Computed values

Within rev-vdW-DF2, an ordered monolayer of the alkyne C6H10 (R-C≡CH → RCC* + ½ H2, R = butyl) on bare Ag(111) (5.56 molecules per nm², 2 per cell) (remark: not checked against measurements) is found to have a reaction energy per molecule (from the uncoated surface and the gas, negative if favourable) of -0.33 eV, a reaction energy per area (from the uncoated surface and the gas, negative if favourable) of -1.8 eV/nm² and a work function of the uncoated surface of 4.77 eV.
Within r2SCAN+rVV10 on rev-vdW-DF2 geometries, an ordered monolayer of the phosphonic acid C8H19O3P (R-PO(OH)2 → RPO3H* + H*, R = octyl, H* on a surface anion) on pristine (10-10) face of GaN (coverage 4.06 molecules nm⁻², 2 per surface cell) (remark: not checked against measurements; protons moved, so the layer isn't quite the equation's product) is found to have a reaction energy per molecule (from the uncoated surface and the gas, negative if favourable) of -5.20 eV.
Within rev-vdW-DF2, an ordered monolayer of the carboxylic acid C19H38O2 (R-COOH → RCOO* + H*, R = octadecyl, H* on a surface anion) on unpassivated (110) face of rutile-structured GeO2 (coverage 3.74 molecules nm⁻², 2 per surface cell) (remark: not checked against measurements; sensitive to the slab's thickness) is found to have a reaction energy per molecule (from the uncoated surface and the gas, negative if favourable) of -3.40 eV and a reaction energy per area (from the uncoated surface and the gas, negative if favourable) of -12.7 eV/nm².
An ordered monolayer of the thiol C18H38S (R-SH → RS* + ½ H2, R = octadecyl) on pristine (100) face of ZrN (coverage 4.77 molecules nm⁻², 1 per surface cell) was studied in r2SCAN+rVV10 on rev-vdW-DF2 geometries (remark: not checked against measurements), where its reaction energy per molecule (from the uncoated surface and the gas, negative if favourable) equals -3.45 eV and its work function of the uncoated surface equals 2.29 eV.
Within rev-vdW-DF2, an ordered monolayer of the alcohol C12H26O (R-OH → RO* + ½ H2, R = dodecyl) on clean tantalum (110) surface (coverage 4.35 molecules nm⁻², 1 per surface cell) (remark: not checked against measurements) is found to have a reaction energy per molecule (from the uncoated surface and the gas, negative if favourable) of -3.13 eV, a reaction energy per area (from the uncoated surface and the gas, negative if favourable) of -13.6 eV/nm² and a work function of the uncoated surface of 4.98 eV.
An ordered monolayer of the carboxylic acid C7H6O2 (R-COOH → RCOO* + H*, R = phenyl, H* on a surface anion) on bare tetragonal SrTiO3(001), TiO2-ended (4.95 molecules per nm², 3 per cell) was studied in r2SCAN+rVV10 on rev-vdW-DF2 geometries (remark: not checked against measurements), where its reaction energy per molecule (from the uncoated surface and the gas, negative if favourable) equals -2.31 eV.
An ordered monolayer of the phosphonic acid C12H24F3O3P (R-PO(OH)2 → RPO3H* + ½ H2, R = 12,12,12-trifluorododecyl) on pristine (100) face of TiN (coverage 4.48 molecules nm⁻², 2 per surface cell) was studied in rev-vdW-DF2 (remark: not checked against measurements), where its reaction energy per molecule (from the uncoated surface and the gas, negative if favourable) equals -3.99 eV, its reaction energy per area (from the uncoated surface and the gas, negative if favourable) equals -17.9 eV/nm² and its work function of the uncoated surface equals 3.19 eV.
Within rev-vdW-DF2, an ordered monolayer of the phosphonic acid C11H26NO3P (R-PO(OH)2 → RPO3H* + ½ H2, R = 11-aminoundecyl) on clean copper (100) surface (coverage 3.94 molecules nm⁻², 1 per surface cell) (remark: not checked against measurements) is found to have a reaction energy per molecule (from the uncoated surface and the gas, negative if favourable) of -2.55 eV, a reaction energy per area (from the uncoated surface and the gas, negative if favourable) of -10.0 eV/nm² and a work function of the uncoated surface of 4.84 eV.
An ordered monolayer of the carboxylic acid C7HF5O2 (R-COOH → RCOO* + ½ H2, R = pentafluorophenyl) on clean gold (111) surface (coverage 2.75 molecules nm⁻², 1 per surface cell) was studied in BEEF-vdW on rev-vdW-DF2 geometries (remark: not checked against measurements; without the herringbone reconstruction), where its reaction energy per molecule (from the uncoated surface and the gas, negative if favourable) equals 0.28 eV and its work function of the uncoated surface equals 5.37 eV.
Within rev-vdW-DF2, an ordered monolayer of the carboxylic acid C12H25NO2 (R-COOH → RCOO* + H*, R = 11-aminoundecyl, H* on a surface anion) on (-111) face of bare monoclinic ZrO2 (coverage 4.51 molecules nm⁻², 2 per surface cell) (remark: not checked against measurements) is found to have a reaction energy per molecule (from the uncoated surface and the gas, negative if favourable) of -2.87 eV and a reaction energy per area (from the uncoated surface and the gas, negative if favourable) of -12.9 eV/nm².
An ordered monolayer of the phosphonic acid C6H7O3P (R-PO(OH)2 → RPO3H* + ½ H2, R = phenyl) on bare Ni(111) (4.81 molecules per nm², 2 per cell) was studied in BEEF-vdW on rev-vdW-DF2 geometries (remark: not checked against measurements), where its reaction energy per molecule (from the uncoated surface and the gas, negative if favourable) equals -0.97 eV and its work function of the uncoated surface equals 5.27 eV.
An ordered monolayer of the amine C10H6F17N (R-NH2 → RNH2*, R = 1H,1H,2H,2H-perfluorodecyl) on bare wurtzite ZnO(10-10) (2.98 molecules per nm², 1 per cell) was studied in BEEF-vdW on rev-vdW-DF2 geometries (remark: not checked against measurements), where its reaction energy per molecule (from the uncoated surface and the gas, negative if favourable) equals -2.08 eV.
An ordered monolayer of the phosphonic acid C18H39O3P (R-PO(OH)2 → RPO3H* + ½ H2, R = octadecyl) on clean titanium (0001) surface (coverage 3.85 molecules nm⁻², 2 per surface cell) was studied in optB88-vdW on rev-vdW-DF2 geometries (remark: not checked against measurements; r2SCAN+rVV10's magnetism here may be an artefact; a packing that reacted further is lower, so the layer may not last; without spin, though the layer may be magnetic), where its reaction energy per molecule (from the uncoated surface and the gas, negative if favourable) equals -5.80 eV.
Within r2SCAN+rVV10 on rev-vdW-DF2 geometries, an ordered monolayer of the phosphonic acid C11H26NO3P (R-PO(OH)2 → RPO3H* + H*, R = 11-aminoundecyl, H* on a surface anion) on pristine (10-10) face of AlN (coverage 2.59 molecules nm⁻², 2 per surface cell) (remark: not checked against measurements; protons moved, so the layer isn't quite the equation's product) is found to have a reaction energy per molecule (from the uncoated surface and the gas, negative if favourable) of -7.70 eV.
Within optB88-vdW on rev-vdW-DF2 geometries, an ordered monolayer of the phosphonic acid C11H26NO3P (R-PO(OH)2 → RPO3H* + H*, R = 11-aminoundecyl, H* on a surface anion) on adsorbate-free anatase TiO2(101) (coverage 5.17 molecules nm⁻², 2 per surface cell) (remark: not checked against measurements; protons moved, so the layer isn't quite the equation's product) is found to have a reaction energy per molecule (from the uncoated surface and the gas, negative if favourable) of -3.40 eV.
Within optB88-vdW on rev-vdW-DF2 geometries, an ordered monolayer of the amine C18H39N (R-NH2 → RNH2*, R = octadecyl) on pristine α-Al2O3(1-102) (coverage 4.11 molecules nm⁻², 1 per surface cell) (remark: not checked against measurements) is found to have a reaction energy per molecule (from the uncoated surface and the gas, negative if favourable) of -3.91 eV.
Within BEEF-vdW on rev-vdW-DF2 geometries, an ordered monolayer of the sulfonic acid C8H18O3S (R-SO3H → RSO3* + ½ H2, R = octyl) on clean rhodium (111) surface (coverage 4.6 molecules nm⁻², 2 per surface cell) (remark: not checked against measurements) is found to have a reaction energy per molecule (from the uncoated surface and the gas, negative if favourable) of -1.17 eV and a work function of the uncoated surface of 5.36 eV.
Within optB88-vdW on rev-vdW-DF2 geometries, an ordered monolayer of the phosphonic acid C6H7O3P (R-PO(OH)2 → RPO3H* + H*, R = phenyl, H* on a surface anion) on unpassivated (110) face of rutile-structured SnO2 (coverage 3.11 molecules nm⁻², 2 per surface cell) (remark: not checked against measurements; sensitive to the slab's thickness; a proton has passed between the heads, so the equation gives their average form) is found to have a reaction energy per molecule (from the uncoated surface and the gas, negative if favourable) of -3.75 eV.
An ordered monolayer of the silanetriol C10H7F17O3Si (O-H* + R-Si(OH)3 → O-Si(OH)2R* + H2O, R = 1H,1H,2H,2H-perfluorodecyl) on hydroxylated monoclinic HfO2(001), with 7.6 bridging OH per nm² (3.79 molecules per nm², 1 per cell) was studied in optB88-vdW on rev-vdW-DF2 geometries (remark: not checked against measurements; the silanes aren't cross-linked), where its reaction energy per molecule (from the uncoated surface and the gas, negative if favourable) equals -2.39 eV.
Within rev-vdW-DF2, an ordered monolayer of the carboxylic acid C11H5F17O2 (R-COOH → RCOO* + H*, R = 1H,1H,2H,2H-perfluorodecyl, H* on a surface anion) on bare MgO(100) (3.79 molecules per nm², 2 per cell) (remark: not checked against measurements) is found to have a reaction energy per molecule (from the uncoated surface and the gas, negative if favourable) of -2.00 eV and a reaction energy per area (from the uncoated surface and the gas, negative if favourable) of -7.6 eV/nm².
An ordered monolayer of the alkyne C6H10 (C-H* + R-C≡CH → C-CH=CHR*, R = butyl) on H-terminated (111) face of diamond, one H on every top C atom (coverage 3.65 molecules nm⁻², 1 per surface cell) was studied in BEEF-vdW on rev-vdW-DF2 geometries (remark: not checked against measurements), where its reaction energy per molecule (from the uncoated surface and the gas, negative if favourable) equals -1.12 eV.
Within rev-vdW-DF2, an ordered monolayer of the sulfonic acid C4H10O3S (R-SO3H → RSO3* + ½ H2, R = butyl) on clean iridium (111) surface (coverage 3.93 molecules nm⁻², 1 per surface cell) (remark: not checked against measurements; a thicker slab probably binds a little more strongly) is found to have a reaction energy per molecule (from the uncoated surface and the gas, negative if favourable) of -1.19 eV and a reaction energy per area (from the uncoated surface and the gas, negative if favourable) of -4.7 eV/nm².
An ordered monolayer of the alcohol C10H5F17O (R-OH → RO* + ½ H2, R = 1H,1H,2H,2H-perfluorodecyl) on clean molybdenum (110) surface (coverage 3.58 molecules nm⁻², 1 per surface cell) was studied in r2SCAN+rVV10 on rev-vdW-DF2 geometries (remark: not checked against measurements), where its reaction energy per molecule (from the uncoated surface and the gas, negative if favourable) equals -2.68 eV and its work function of the uncoated surface equals 4.76 eV.
Within r2SCAN+rVV10 on rev-vdW-DF2 geometries, an ordered monolayer of the phosphonic acid C12H11O3P (R-PO(OH)2 → RPO3H* + ½ H2, R = biphenyl-4-yl) on pristine (110) face of RuAl (coverage 3.19 molecules nm⁻², 2 per surface cell) (remark: not checked against measurements; r2SCAN+rVV10's magnetism here may be an artefact) is found to have a reaction energy per molecule (from the uncoated surface and the gas, negative if favourable) of -2.71 eV and a work function of the uncoated surface of 4.81 eV.
An ordered monolayer of the alkene C10H20 (Ge-H* + R-CH=CH2 → Ge-CH2CH2R*, R = octyl) on Ge(111) with every atop Ge site capped by one H atom (coverage 4.81 molecules nm⁻², 2 per surface cell) was studied in optB88-vdW on rev-vdW-DF2 geometries (remark: not checked against measurements), where its reaction energy per molecule (from the uncoated surface and the gas, negative if favourable) equals -2.26 eV.
Within r2SCAN+rVV10 on rev-vdW-DF2 geometries, an ordered monolayer of the amine C12H27N (R-NH2 → RNH2*, R = dodecyl) on clean platinum (111) surface (coverage 5 molecules nm⁻², 1 per surface cell) (remark: not checked against measurements) is found to have a reaction energy per molecule (from the uncoated surface and the gas, negative if favourable) of -2.00 eV and a work function of the uncoated surface of 5.84 eV.
An ordered monolayer of the amine C6H7N (R-NH2 → RNH2*, R = phenyl) on clean rhenium (0001) surface (coverage 3.81 molecules nm⁻², 2 per surface cell) was studied in rev-vdW-DF2 (remark: not checked against measurements; not every molecule is bonded to the surface; a ring has leant over, and binds through its carbons), where its reaction energy per molecule (from the uncoated surface and the gas, negative if favourable) equals -1.41 eV and its reaction energy per area (from the uncoated surface and the gas, negative if favourable) equals -5.4 eV/nm².
Within r2SCAN+rVV10 on rev-vdW-DF2 geometries, an ordered monolayer of the sulfonic acid C18H38O3S (R-SO3H → RSO3* + H*, R = octadecyl, H* on a surface anion) on adsorbate-free hexagonal-phase La2O3(0001) (coverage 3.74 molecules nm⁻², 2 per surface cell) (remark: not checked against measurements; includes a rearrangement of the surface) is found to have a reaction energy per molecule (from the uncoated surface and the gas, negative if favourable) of -4.30 eV.
An ordered monolayer of the thiol C10H5F17S (R-SH → RS* + ½ H2, R = 1H,1H,2H,2H-perfluorodecyl) on clean palladium (111) surface (coverage 3.81 molecules nm⁻², 1 per surface cell) was studied in rev-vdW-DF2 (remark: not checked against measurements; r2SCAN+rVV10's magnetism here may be an artefact), where its reaction energy per molecule (from the uncoated surface and the gas, negative if favourable) equals -2.18 eV, its reaction energy per area (from the uncoated surface and the gas, negative if favourable) equals -8.3 eV/nm² and its work function of the uncoated surface equals 5.59 eV.
An ordered monolayer of the phosphonic acid C6H7O3P (R-PO(OH)2 → RPO3H* + ½ H2, R = phenyl) on pristine (110) face of NiAl (coverage 4.33 molecules nm⁻², 2 per surface cell) was studied in optB88-vdW on rev-vdW-DF2 geometries (remark: not checked against measurements), where its reaction energy per molecule (from the uncoated surface and the gas, negative if favourable) equals -2.87 eV.
Within rev-vdW-DF2, an ordered monolayer of the amine C10H6F17N (R-NH2 → RNH2*, R = 1H,1H,2H,2H-perfluorodecyl) on bare CoSi2(111), ending in a Si-Co-Si trilayer (coverage 2.34 molecules nm⁻², 2 per surface cell) (remark: not checked against measurements) is found to have a reaction energy per molecule (from the uncoated surface and the gas, negative if favourable) of -1.68 eV, a reaction energy per area (from the uncoated surface and the gas, negative if favourable) of -3.9 eV/nm² and a work function of the uncoated surface of 5.31 eV.
Within optB88-vdW on rev-vdW-DF2 geometries, an ordered monolayer of the carboxylic acid C13H23F3O2 (R-COOH → RCOO* + ½ H2, R = 12,12,12-trifluorododecyl) on bare W(110) (4.04 molecules per nm², 2 per cell) (remark: not checked against measurements; a carboxylate has bent over, and binds through its carbon too) is found to have a reaction energy per molecule (from the uncoated surface and the gas, negative if favourable) of -3.57 eV.